monoclinic ZrO2 (P21/c), Mg on Zr's site next to a vacancy of O, charge -1, spin 1/2, on the O site with 3 Zr at a mean 2.09 Å, about C1 symmetry, nucleus: O with 4 Zr at 2.12 to 2.27 Å, 4.95 Å from the atom with the most spin
functional: HSE06
remark: the sign means little, as η is near 1
electric quadrupole interaction constant eQV_zz/h of O-17: -0.72 MHz
asymmetry parameter η: 0.91

ZrSiO4 (I41/amd), F on O's site next to a vacancy of Zr, charge 0, spin 1/2, about C1 symmetry, nucleus: O with 1 Si at 1.61 Å and 2 Zr at 2.15 to 2.28 Å, 2.72 Å from the atom with the most spin
functional: HSE06
remark: this charge is never the stable one; the sign means little, as η is near 1
electric quadrupole interaction constant eQV_zz/h of O-17: -2.70 MHz
asymmetry parameter η: 0.90

corundum (Al2O3), C–Mg complex (C_Al–Mg_Al), charge +1, spin 1/2, about C1 symmetry, nucleus: O with 3 Al at 1.77 to 1.87 Å, 2.61 Å from the atom with the most spin
functional: r2SCAN on HSE06 geometries
electric quadrupole interaction constant eQV_zz/h of O-17: 3.76 MHz
Voronoi atomic spin population ρ: 0.044 electrons

HfSiO4 (I41/amd), B on Si's site next to B on Si's site, charge -1, spin 1/2, about C1 symmetry, nucleus: O with 1 B at 1.44 Å and 2 Hf at 2.13 to 2.21 Å, 2.48 Å from the atom with the most spin
functional: r2SCAN on HSE06 geometries
remark: this charge is never the stable one
electric quadrupole interaction constant eQV_zz/h of O-17: -3.17 MHz
Voronoi atomic spin population ρ: 0.079 electrons

wurtzite ZnO (P63mc), Cu on Zn's site next to N on O's site, charge +3, spin 1/2, about Cs symmetry, nucleus: O with 4 Zn at 1.90 to 2.02 Å, 3.02 Å from the atom with the most spin, mean of 2 alike
functional: r2SCAN on HSE06 geometries
remark: may be spin-contaminated
electric quadrupole interaction constant eQV_zz/h of O-17: -1.60 MHz
Voronoi atomic spin population ρ: 0.005 electrons

tetragonal SrTiO3 (I4/mcm), Ni on Ti's site, charge -1, spin 1/2, about C1 symmetry, nucleus: O with 1 Ti at 1.91 Å, 1 Ni at 1.94 Å and 4 Sr at 2.66 to 2.79 Å, 1.94 Å from the atom with the most spin
functional: r2SCAN on HSE06 geometries
remark: some of the distortion may be the host's own
electric quadrupole interaction constant eQV_zz/h of O-17: -4.70 MHz
Voronoi atomic spin population ρ: -0.011 electrons

anatase TiO2 (#141), Ni on the Ti site (Ni_Ti), charge -1, spin 1/2, about D2d symmetry, nucleus: O with 1 Ni at 1.85 Å and 2 Ti at 1.95 Å, 1.85 Å from the atom with the most spin, mean of 2 alike
functional: r2SCAN on HSE06 geometries
electric quadrupole interaction constant eQV_zz/h of O-17: -4.96 MHz
Voronoi atomic spin population ρ: -0.048 electrons

HfZrO4 (#7), Al–Ti complex (Al_Zr–Ti_Hf), polar orthorhombic phase, Hf and Zr in alternate (001) planes, charge 0, spin 1/2, about C1 symmetry, nucleus: O with 1 Ti at 1.96 Å and 2 Zr at 2.03 to 2.28 Å, 2.7 Å from the atom with the most spin
functional: r2SCAN on HSE06 geometries
remark: a lower, rearranged state exists
electric quadrupole interaction constant eQV_zz/h of O-17: 1.89 MHz
Voronoi atomic spin population ρ: 0.054 electrons

MgO, B–Na complex (B_Mg–Na_Mg), charge -1, spin 1/2, about Cs symmetry, nucleus: O with 5 Mg at 1.96 to 2.05 Å, 2.76 Å from the atom with the most spin
functional: r2SCAN on HSE06 geometries
electric quadrupole interaction constant eQV_zz/h of O-17: 1.49 MHz
Voronoi atomic spin population ρ: 0.036 electrons

monoclinic HfO2 (P21/c), W on Hf's site next to Y on Hf's site, charge 0, spin 1/2, about C1 symmetry, nucleus: O with 1 W at 1.93 Å and 2 Hf at 2.16 to 2.17 Å, 1.93 Å from the atom with the most spin
functional: HSE06
remark: the sign means little, as η is near 1
electric quadrupole interaction constant eQV_zz/h of O-17: -2.61 MHz
asymmetry parameter η: 0.91

cubic Y2O3 (Ia-3), Hf on Y's site next to Hf on Y's site, charge -1, spin 1/2, on the Y site with 6 O at a mean 2.28 Å and the Y site with 6 O at a mean 2.28 Å, about C1 symmetry, nucleus: O with 4 Y at 2.23 to 2.34 Å, 2.27 Å from the atom with the most spin
functional: r2SCAN on HSE06 geometries
electric quadrupole interaction constant eQV_zz/h of O-17: -0.74 MHz
Voronoi atomic spin population ρ: 0.054 electrons

beta-Ga2O3 (#12), Cl–Fe complex (Cl_O–Fe_Ga), charge +1, spin 5/2, on the O site with 3 Ga at a mean 1.91 Å and the Ga site with 6 O at a mean 2.00 Å, about C1 symmetry, nucleus: O with 2 Ga at 1.84 to 1.85 Å and 1 Fe at 1.93 Å, 1.93 Å from the atom with the most spin
functional: r2SCAN on HSE06 geometries
electric quadrupole interaction constant eQV_zz/h of O-17: 5.38 MHz
Voronoi atomic spin population ρ: 0.150 electrons